DFT results

ZrTa3C4 in Pm-3m
functional: PBEsol
bulk modulus: 318 GPa